crystal & symmetry & system & method & remark & result \\
\hline
monoclinic HgCu$_2$GeS$_3$Se & Cm & substitutional In on the Hg site, 1 out of 4 & LDA & doubtful & net spin moment of the cell 0.064 μB; largest spin moment on one atom 0.019 μB \\
Zr2PtSi2 & P4/mbm & Au substituting for Pt, 1 in 6 & BEEF-vdW & - & substitution energy 1.50 eV \\